Calculated properties

formula	symmetry	system	method	remark	computed E_g (direct) [eV]
As2Sb2SeSTe4	P2/m	-	HSE06+D3(BJ)	doubtful: the gap is so narrow that the bands may be crossed or inverted	0.041
Zn5Mg2S7	R3m	-	DFT-PBEsol	-	2.215
Al3GaBAs5	R3m	(0001) in-plane biaxial strain of +1.5%, no out-of-plane cell relaxation	DFT (LDA)	-	0.168
LaPO3	R3m	on the lattice of LaAsO3	r²SCANh	-	4.402
K2HgSe2	I4/mmm	-	GW (G0W0 from PBE)	-	3.421
Ga2BaH6	R3m	-	RS-DDH+SOC	-	4.341
Ge3Si11	I-4m2	-	evGW0@PBEsol	-	0.881
Si2CGe	I-42d	(001) in-plane biaxial strain of -2.25%, no out-of-plane cell relaxation	WC	-	0.535